- Sc4FeIr in P4/mmm: PET-OMat-S (machine-learned potential) volume 19.6 Å³ per atom
- ZrCoGe in Pnma, -1% uniaxial strain along [010]: hybrid DFT (HSE06) volume 15.1 Å³ per atom
- ScAgSe2 in P-3m1, +0.75% biaxial strain parallel to (10-10): mBEEF volume 22.3 Å³ per atom
- Ge2H8N2 in P2_1/c, under 2 GPa: rVV10 volume 9.6 Å³ per atom